Calculated properties

Calculations on a hydroxyl's O at interstitial H (charge +1) in amorphous ternary oxide containing indium and gallium in a mole ratio of 3 to 1 with LAK on r2SCAN geometries (remark: such values missed their lab check; a learned potential made the glass; some sites aren't minima in HSE06; some sites include a lasting rearrangement of the glass) yield a size of the quadrupole coupling C_Q of ¹⁷O (mean over 16 sites) of 5.50 MHz, a size of the quadrupole coupling C_Q of ¹⁷O (lowest of 16 sites) of 4.12 MHz, a size of the quadrupole coupling C_Q of ¹⁷O (highest of 16 sites) of 7.16 MHz, a scatter (1σ) of the size of the quadrupole coupling C_Q of ¹⁷O (over 16 sites) of 0.92 MHz, a size of the quadrupole coupling C_Q of ¹⁷O (mean over the 4 sites where it's bonded to 2 In and 1 Ga) of 5.10 MHz and a size of the quadrupole coupling C_Q of ¹⁷O (mean over the 9 sites where it's bonded to 3 In) of 5.32 MHz. Calculations on a hydroxyl's O at an O vacancy holding two H (charge +2) in a-In–Ga–Zn–O with cation ratio In:Ga:Zn = 1:1:2 with HSE06 on r2SCAN geometries (remark: such values missed their lab check; a learned potential made the glass; some sites include a lasting rearrangement of the glass) yield a size of the quadrupole coupling C_Q of ¹⁷O (mean over 5 sites) of 5.30 MHz, a size of the quadrupole coupling C_Q of ¹⁷O (lowest of 5 sites) of 4.08 MHz, a size of the quadrupole coupling C_Q of ¹⁷O (highest of 5 sites) of 6.36 MHz and a scatter (1σ) of the size of the quadrupole coupling C_Q of ¹⁷O (over 5 sites) of 0.88 MHz. Calculations on the O atom (of those within 4 Å) whose 1s level changes most at an O vacancy holding one H (charge +1) in amorphous InGaZnO4 of low density (4.75 g/cm³) with DFT-r2SCAN (remark: such values missed their lab check; a learned potential made the glass; some sites include a lasting rearrangement of the glass) yield a size of the quadrupole coupling C_Q of ¹⁷O (mean over 23 sites) of 3.98 MHz, a size of the quadrupole coupling C_Q of ¹⁷O (lowest of 23 sites) of 1.66 MHz, a size of the quadrupole coupling C_Q of ¹⁷O (highest of 23 sites) of 5.92 MHz, a scatter (1σ) of the size of the quadrupole coupling C_Q of ¹⁷O (over 23 sites) of 1.44 MHz, a size of the quadrupole coupling C_Q of ¹⁷O (mean over the 3 sites where it's bonded to 2 In and 1 Ga) of 5.50 MHz and a size of the quadrupole coupling C_Q of ¹⁷O (mean over the 3 sites where it's bonded to 2 In, 1 Ga and 1 Zn) of 2.92 MHz. Calculations on the O atom (of those within 4 Å) whose 1s level changes most at an O vacancy (charge 0) in amorphous ternary oxide containing indium and zinc in a mole ratio of 5 to 1 with DFT-r2SCAN (remark: such values missed their lab check; a learned potential made the glass; most sites may ionize in a larger cell; some sites aren't minima in HSE06; some sites include a lasting rearrangement of the glass) yield a size of the quadrupole coupling C_Q of ¹⁷O (mean over 6 sites) of 3.90 MHz, a size of the quadrupole coupling C_Q of ¹⁷O (lowest of 6 sites) of 0.65 MHz, a size of the quadrupole coupling C_Q of ¹⁷O (highest of 6 sites) of 5.48 MHz and a scatter (1σ) of the size of the quadrupole coupling C_Q of ¹⁷O (over 6 sites) of 1.82 MHz.